First-principles data

orthorhombic Sn2HgPbSe4 (Pmmm, #47) was studied in PBEsol, where its Debye characteristic temperature from elastic data equals 189.7 K.